Computed values

Crystal	Space group	Functional	Calculated Eg (direct) [eV]
Tl3TeCl	C2/m, no. 12	hybrid DFT (HSE06)	1.222